At the HSE06 level, monoclinic Ba3Sr3As2PBr3 (space group Cm) (under biaxial strain of +3.6% in the (010) plane) shows a calculated smallest valence-to-conduction band gap at the same k-point of 2.034 eV.
At the HSE06 level, monoclinic HfMg5 (space group P2/m) shows a V/N of 22 Å3/atom.
At the PBEsol level, tetragonal Al2LaInSi (space group I4mm) (remark: without LO-TO splitting) shows a highest phonon wavenumber at q = 0 (without LO–TO splitting) of 312 1/cm.
At the BLYP level, YAgSeS (space group P3m1) (+1% biaxial strain in the (0001) plane, other dimensions held) shows a calculated band gap of 1.7 eV.
According to PBEsol, orthorhombic GaAl5P6 (space group C222) has a V/N of 20 Å3/atom.
According to PBEsol, CrNi2Pd (space group P4/mmm) has a magnetic moment of 0.6 μB per atom.
According to PBEsol, Zn3InGaS6 (space group R3m) (remark: doubtful: the gap is so narrow that the bands may be crossed or inverted) has a calculated band gap of 0.1 eV. Experimentally, Zn3InGaS6 (phase not stated) has a band gap of 3.26 eV.
According to AM05, hexagonal ordered RbAgSe0.5Te0.5 (space group P-6m2) has an E_form of -0.6 eV/atom.